DFT results

We ran perturbation theory (r2SCAN) on Ag2BeSiTe4 (I-4) and found that its high-frequency dielectric constant ε∞ used in the AMSET calculation is 9.1.

When MoSeS (P-3m1) is calculated with perturbation theory (r2SCAN), the high-frequency dielectric constant ε∞ used in the AMSET calculation is 12.3.

When Cd4Te2SeS (I-42m) is calculated with perturbation theory (r2SCAN), the high-frequency dielectric constant ε∞ used in the AMSET calculation is 6.9.

We ran perturbation theory (r2SCAN) on ordered In0.75Al0.25P (P-43m, No. 215) and found that its high-frequency dielectric constant ε∞ used in the AMSET calculation is 8.9.

We ran perturbation theory (r2SCAN) on InSe3 (P1, No. 1) and found that its high-frequency dielectric constant ε∞ used in the AMSET calculation is 8.1.

We ran perturbation theory (r2SCAN) on Sn4TeS3 (Pm) and found that its high-frequency dielectric constant ε∞ used in the AMSET calculation is 15.2.

When half-Heusler ScRhTe (temperature: 600, bands: hse06, carriers: holes, doping: 19) is calculated with perturbation theory (r2SCAN), the high-frequency dielectric constant ε∞ used in the AMSET calculation is 15.1.

We ran perturbation theory (r2SCAN) on Mg2Ge3O8 (C2/m, No. 12) and found that its high-frequency dielectric constant ε∞ used in the AMSET calculation is 3.3.

When ordered CuIn0.5Ga0.5Te2 (I-4, No. 82) is calculated with perturbation theory (r2SCAN), the high-frequency dielectric constant ε∞ used in the AMSET calculation is 11.8.

When Bi3AsSe3 (P21/m, No. 11) is calculated with perturbation theory (r2SCAN), the high-frequency dielectric constant ε∞ used in the AMSET calculation is 20.2.

When orthorhombic AgInS2 is calculated with perturbation theory (r2SCAN), the high-frequency dielectric constant ε∞ used in the AMSET calculation is 6.4.

We ran perturbation theory (r2SCAN) on ZnIn2S4 (R3m) and found that its high-frequency dielectric constant ε∞ used in the AMSET calculation is 6.9.

When RuTeSe (P213) is calculated with perturbation theory (r2SCAN), the high-frequency dielectric constant ε∞ used in the AMSET calculation is 16.7.

We ran perturbation theory (r2SCAN) on ordered BeSnAs0.5P1.5 (C2, No. 5) and found that its high-frequency dielectric constant ε∞ used in the AMSET calculation is 10.2.

When Ga4Se3S (P63mc) is calculated with perturbation theory (r2SCAN), the high-frequency dielectric constant ε∞ used in the AMSET calculation is 6.6.

We ran perturbation theory (r2SCAN) on ZnIn2SnP4 (I-42m) and found that its high-frequency dielectric constant ε∞ used in the AMSET calculation is 10.1.

We ran perturbation theory (r2SCAN) on MgSnAsP (I212121, No. 24) and found that its high-frequency dielectric constant ε∞ used in the AMSET calculation is 8.8.

We ran perturbation theory (r2SCAN) on ordered AgAlTe1.5Se0.5 (C2, No. 5) and found that its high-frequency dielectric constant ε∞ used in the AMSET calculation is 7.3.

When AgZn2GaTe4 (I-42m) is calculated with perturbation theory (r2SCAN), the high-frequency dielectric constant ε∞ used in the AMSET calculation is 8.8.

We ran perturbation theory (r2SCAN) on ordered Cd0.2Zn0.8Se (I-4m2, No. 119) and found that its high-frequency dielectric constant ε∞ used in the AMSET calculation is 6.4.

When ZnBeTe2 (P-4m2, No. 115) is calculated with perturbation theory (r2SCAN), the high-frequency dielectric constant ε∞ used in the AMSET calculation is 7.3.

We ran perturbation theory (r2SCAN) on ZnIn2GeN4 (Pmn21, No. 31) (temperature: 900, bands: hse06, carriers: electrons, doping: 19) and found that its high-frequency dielectric constant ε∞ used in the AMSET calculation is 6.7.

When CaIn2P2 (P63/mmc, No. 194) (temperature: 600, bands: hse06, carriers: holes, doping: 19) is calculated with perturbation theory (r2SCAN), the high-frequency dielectric constant ε∞ used in the AMSET calculation is 10.1.

We ran perturbation theory (r2SCAN) on tetragonal AgGaS2 and found that its high-frequency dielectric constant ε∞ used in the AMSET calculation is 6.3.

We ran perturbation theory (r2SCAN) on ordered CdGe0.5Si0.5As2 (I-4, No. 82) and found that its high-frequency dielectric constant ε∞ used in the AMSET calculation is 12.6.

We ran perturbation theory (r2SCAN) on Lu2UO6 (P2/c) (temperature: 900, bands: hse06, carriers: electrons, doping: 19) and found that its high-frequency dielectric constant ε∞ used in the AMSET calculation is 5.8.

When Zn3In2Te6 (C2, No. 5) (temperature: 900, bands: hse06, carriers: electrons, doping: 19) is calculated with perturbation theory (r2SCAN), the high-frequency dielectric constant ε∞ used in the AMSET calculation is 8.6.

We ran perturbation theory (r2SCAN) on Ca5Bi6O8Cl12 (Immm, No. 71) and found that its high-frequency dielectric constant ε∞ used in the AMSET calculation is 3.9.

We ran perturbation theory (r2SCAN) on Ru2SeS3 (P21) and found that its high-frequency dielectric constant ε∞ used in the AMSET calculation is 14.9.

When BiGaSe3 (P21/m, No. 11) is calculated with perturbation theory (r2SCAN), the high-frequency dielectric constant ε∞ used in the AMSET calculation is 8.5.

When Tl2Hg3Te4 (C2/c, No. 15) is calculated with perturbation theory (r2SCAN), the high-frequency dielectric constant ε∞ used in the AMSET calculation is 13.1.

We ran perturbation theory (r2SCAN) on Cs2CdSnTe4 (I-42m, No. 121) and found that its high-frequency dielectric constant ε∞ used in the AMSET calculation is 6.2.